DFT results

[r²SCAN+rVV10] Bi2In4S9 [P21/m]: mass density = 5.50 g/cm3, energy above the lowest-energy combination of other phases = 4 meV/atom, cohesive energy E_c = 3.56 eV atom⁻¹